NaH (space group Fm-3m) by r2SCAN meta-GGA => enthalpy of formation -0.30 eV atom⁻¹ [lab value: formation enthalpy -13.6 kcal/mol (298 K)]
orthorhombic PbCsCl3 (space group Pnma, No. 62) by AM05 (remark: doubtful: it includes the strain energy of another functional's geometry) => enthalpy of formation -1.47 eV atom⁻¹
ZrAuGa (space group P63mc) by HSE06 hybrid DFT (remark: doubtful: it includes the strain energy of another functional's geometry) => enthalpy of formation -0.69 eV atom⁻¹
VTa3Hf2C6 (space group C2/m, No. 12) by DFT-LDA (remark: doubtful: it includes the strain energy of another functional's geometry) => enthalpy of formation -0.78 eV atom⁻¹